4H-SiC in P6_3mc, C-on-Si antisite complexed with substitutional Sc on the Si site (CSi–ScSi), 4H polytype, charge 0, spin 1/2, on the hexagonal site of Si and the quasi-cubic site of Si, about Cs symmetry, nucleus: C with 4 Si at 1.88 Å, 2.9 Å from the atom with the most spin, mean of 2 alike by DD-PBE0 on HSE06 geometries → isotropic ¹³C hyperfine coupling a 17.5 MHz, axial ¹³C hyperfine coupling b (A∥ = a + 2b) 5.17 MHz, net spin on the atom (in its Voronoi cell) 0.047 electrons
H-decorated V_Si near the HfSiO4/Si(001) interface, 3.1 Å into the Si from interface 1, the upper (001) face of Si against HfSiO4 by HSE06 hybrid DFT (remark: one site in one model; shallow levels aren't counted; includes a wider rearrangement of the stack; its depth differs with its charge) → stable charge with the Fermi level at the VBM of Si 1 e, stable charge with the Fermi level at the CBM of Si -1 e